First-principles data

Compound, Space group, Functional, Net magnetic moment [μB/atom]
rubidium nickel neptunium oxide Rb₃NiNp₂O₉, P3̄m1, r2SCAN+U, 0.00
scandium niobium carbide Sc₂NbC₂, R3̄m, r²SCAN, 0.00
sodium calcium plutonium oxide Na₂CaPuO₄, P2/m, r²SCAN, 0.00
strontium silver uranium selenide Sr₂Ag₂USe₅, C2/m, r2SCAN+rVV10, 0.00